When the gas-phase dissociation Ti(NH2)2(NMe2)2⁻ → Ti(NH2)(NMe2)2⁻ + NH2 is calculated with ωB97M-V//ωB97X-D3(BJ) (remark: not checked against measurements; a ground state's spin is unsure), the fragmentation energy at 0 K is 4.12 eV.

We ran ωB97M-V//ωB97X-D3(BJ) on the gas-phase dissociation Ti(NMe2)(OH)3⁻ → Ti(OH)3⁻ + NMe2 (remark: not checked against measurements) and found that its fragmentation energy at 0 K is 3.20 eV.

When the gas-phase dissociation ZnMe(OH)⁻ → ZnMe + OH⁻ is calculated with ωB97M-V//ωB97X-D3(BJ) (remark: not checked against measurements; more diffuse functions might bind the anion more; the ion is at best metastable), the fragmentation energy at 0 K is 2.40 eV.

When bond cleavage in gaseous SbH$_{2}$I⁻ yielding SbH$_{2}$⁻ and a neutral I atom is calculated with ωB97M-V//ωB97X-D3(BJ) (remark: not checked against measurements), the fragmentation energy at 0 K is 2.04 eV.

We ran ωB97M-V//ωB97X-D3(BJ) on bond cleavage in gaseous SnHBr$_{3}$⁻ yielding SnBr$_{3}$⁻ and a neutral H atom (remark: not checked against measurements) and found that its fragmentation energy at 0 K is 0.85 eV.

When the gas-phase dissociation AsH2(OiPr)⁻ → AsH2 + OiPr⁻ is calculated with ωB97M-V//ωB97X-D3(BJ) (remark: not checked against measurements; the ion is at best metastable), the fragmentation energy at 0 K is 0.77 eV.

We ran ωB97M-V//ωB97X-D3(BJ) on the gas-phase dissociation ReO(NMe2)⁺ → ReO + NMe2⁺ (remark: not checked against measurements; a ground state's spin is unsure; lacks the spin-orbit correction; the ion is taken intact, though it has a lower isomer) and found that its fragmentation energy at 0 K is 5.30 eV.

When the reaction Ru(CO)$_{4}$(PH$_{3}$)⁺(g) → Ru(CO)$_{3}$(PH$_{3}$)(g) + CO⁺(g) is calculated with ωB97M-V//ωB97X-D3(BJ) (remark: not checked against measurements), the fragmentation energy at 0 K is 8.64 eV.

We ran ωB97M-V//ωB97X-D3(BJ) on the gas-phase dissociation 1,3-C4H6⁺ → CH2CHCCH2⁺ + H (parent molecule: 1,3-butadiene) (remark: not checked against measurements) and found that its fragmentation energy at 0 K is 2.85 eV.

We ran ωB97M-V//ωB97X-D3(BJ) on the gas-phase dissociation EtCHO⁺ → CH2CHO + CH3⁺ (parent molecule: propanal) (remark: not checked against measurements) and found that its fragmentation energy at 0 K is 3.44 eV.

We ran ωB97M-V//ωB97X-D3(BJ) on the gas-phase dissociation RhCp(CO)(NCMe)⁺ → RhCp(NCMe) + CO⁺ (NCMe: acetonitrile) (remark: not checked against measurements) and found that its fragmentation energy at 0 K is 10.18 eV.

We ran ωB97M-V//ωB97X-D3(BJ) on the gas-phase dissociation MoMeCl⁻ → MoCl⁻ + CH3 (remark: not checked against measurements; a ground state's spin is unsure) and found that its fragmentation energy at 0 K is 2.68 eV.

We ran ωB97M-V//ωB97X-D3(BJ) on the gas-phase dissociation Se(SiMe3)⁺ → Se⁺ + SiMe3 (remark: not checked against measurements) and found that its fragmentation energy at 0 K is 4.80 eV.

We ran ωB97M-V//ωB97X-D3(BJ) on the gas-phase dissociation ZnCl(OPh)⁻ → Zn(OPh) + Cl⁻ (remark: not checked against measurements) and found that its fragmentation energy at 0 K is 2.06 eV.

When loss of Cl⁻ from gaseous YCl$_{3}$⁻ to give YCl$_{2}$ is calculated with ωB97M-V//ωB97X-D3(BJ) (remark: not checked against measurements), the fragmentation energy at 0 K is 3.21 eV.

When the gas-phase dissociation SiMe2(SiH3)⁻ → SiMe(SiH3)⁻ + CH3 is calculated with ωB97M-V//ωB97X-D3(BJ) (remark: not checked against measurements), the fragmentation energy at 0 K is 2.98 eV.